Calculated properties

Crystal  System  Functional  Remark  Infrared intensity (per cell, field normal to the surface) [km/mol]
(101)-oriented alpha-cristobalite SiO2 with 4.9 Q3 Si-OH surface sites per nm²  band of the bend of CH bonded to two C and Hf (the 2nd highest in wavenumber of 6 such; 2 modes per cell) at the reacting site before the step O-Hf(C5H5)2Cl* + H2O → O-Hf(C5H5)2(OH)* + HCl (earlier: HfCp2Cl2 binds at O-H and loses Cl as HCl), 1.6 nm² cell  r2SCAN+rVV10  not checked against measurements  0.0